- PbHgCdF6 in P-31c: r2SCAN shifted to the HSE06 gap ordinary-ray index of refraction at a wavelength of 589 nm 1.74, real part of the refractive index for E ∥ c at 589 nm 1.70